Simulation summary

TPSS predicts that Be₂Si₂PAs₃ (space group C2) has a ΔEf of -0.26 eV per atom.